Crystal  Symmetry  Case  Method  Isotropic average of the lattice thermal conductivity at 300 K at the r2SCAN level [W m-1 K-1]  r2SCAN BTE phonon thermal conductivity κph in the direction of poorest heat conduction at 300 K [W m-1 K-1]  Ratio of κL in the most conductive direction to that in the least conductive at 300 K (Boltzmann transport, r²SCAN)  Average phonon broadening relative to mode frequency at 300 K from the BTE with the r2SCAN functional [%]  off-diagonal share of the lattice thermal conductivity at 300 K from r2SCAN Boltzmann transport [%]
MgTeO4  P21/c  temperature: 300  Boltzmann equation in r2SCAN  18.7  13.63  1.85  0.90  1.00
AgZn2AlS4  I-4, tetragonal  temperature: 300  Boltzmann equation in r2SCAN  3.8  3.30  1.24  2.22  2.65